First-principles data

O-vacancy defect near the interface of an amorphous HfO2 film on amorphous Al2O3, 5.5 Å into the amorphous HfO2 from interface 1 by HISS (remark: one site in one model; a metastable level in HSE06; a lower structure may be missing; the same calculation in HSE06 missed its lab check) => (+2/+1) charge transition level above the VBM of amorphous HfO2 5.26 eV
Ta on Hf's site near the interface of amorphous HfO2 on amorphous SiO2, 0.1 Å into the amorphous HfO2 from interface 2, at a site bonded to 7 O by r²SCAN (remark: one site in one model; includes a wider rearrangement of the stack; the same calculation in HSE06 missed its lab check) => (+1/-1) charge transition level above the VBM of amorphous HfO2 3.40 eV